crystal, space group, method, result
Sr2CaMoO6, P21/c, "HSE06, on r2SCAN's cells", HSE06 gap pressure coefficient ∂Eg/∂p 13.6 meV per GPa; volume deformation potential aV of the HSE06 gap -1.71 eV
LiSrN, P42/mmc, "HSE06, on r2SCAN's cells", HSE06 gap pressure coefficient ∂Eg/∂p 16.2 meV per GPa; HSE06 band gap volume deformation potential -0.94 eV